Computed values

r2SCAN gives TaWCo6 (Pmm2) (+1% biaxial strain in the (001) plane) a total magnetic moment per atom of 0.46 Bohr magnetons per atom.